Computed values

Q: What does GGA-PBEsol give for the (11-20) surface of GeSiCSn [P3m1] (7.4 Å film)?
A: The electron affinity (EA) is 4.34 eV.

Task: estimate the PBE+D3 result for a film, in (001) orientation, of KI (~10 Å thick, outermost K replaced by Cs).
Answer: electron affinity (EA) 0.74 eV

Task: estimate the PBE0@PBE result for a sheet of SnGe3I8 [R-3m] (1 layer).
Answer: electron affinity (EA) 3.22 eV

Q: What does PBE+D3(BJ) give for orthorhombic SiCO4(110) [C222_1, no. 20] (4.4 Å thick layer)?
A: The electron affinity (EA) is 1.65 eV.

Task: estimate the DFT-LDA result for orthorhombic In2AlAs3(010) [Imm2, no. 44] (6.3 Å thick layer).
Answer: electron affinity (EA) 4.84 eV

Task: estimate the GGA-PBE result for the (100) surface of InGaAlSb3 [Imm2] (8.9 Å film).
Answer: electron affinity (EA) 3.96 eV

Task: estimate the r2SCAN meta-GGA result for Na3As-type Rb3As(0001) [P6_3/mmc, no. 194] (10.9 Å thick layer).
Answer: electron affinity (EA) 1.64 eV

Q: What does HSE06 hybrid DFT give for tetragonal SrCaTi2O6(100) [I-42m, no. 121] (5.4 Å thick layer)?
A: The electron affinity (EA) is 1.68 eV.

Task: estimate the DFT-LDA result for a 2D form of rhombohedral YScCl6 [R3, no. 146] (1L).
Answer: electron affinity (EA) 4.39 eV

Task: estimate the PBE+D3 result for a sheet of SnSSe (remark: doubtful).
Answer: electron affinity (EA) 5.34 eV

Q: What does PBE+D3(BJ) give for a 2D form of rhombohedral CdCl2 [R-3m, no. 166] (4 ML)?
A: The electron affinity (EA) is 4.32 eV.

Task: estimate the DFT-LDA result for a film, in (110) orientation, of ZnS (~10 Å thick, outermost S replaced by Se).
Answer: electron affinity (EA) 3.89 eV

Q: What does DFT-LDA give for a 2D form of monoclinic Mo2S3Te [P2_1/m, no. 11] (1L) (remark: doubtful)?
A: The electron affinity (EA) is 3.70 eV.

Task: estimate the HSE06 hybrid DFT result for a film, in (11-20) orientation, of MgSe (approximately 8 Å thick).
Answer: electron affinity (EA) 3.08 eV

Q: What does r2SCAN meta-GGA give for rhombohedral Ga3Al2P5(11-20) [R3m, no. 160] (7.7 Å thick layer)?
A: The electron affinity (EA) is 4.25 eV.

Task: estimate the GGA-PBE result for a film, in (001) orientation, of SnO2 (~8 Å thick, outermost Sn replaced by V).
Answer: electron affinity (EA) 4.65 eV